HSE06 on r2SCAN geometries gives a Ga atom (bonded to 4 O; 2.67 Å from the defect) at an O vacancy (charge +2; the missing O was bonded to 1 In, 1 Ga and 2 Zn; nearest metals Zn at 2.2 Å, In at 2.5 Å, Ga at 2.7 Å, Zn at 3.0 Å and In at 3.5 Å) in InGaZnO4 quenched into the amorphous state at 3 K ps⁻¹ (remark: such values missed their lab check; a learned potential made the glass; includes a lasting rearrangement of the glass) a quadrupole coupling C_Q of ⁷¹Ga of -27.5 MHz.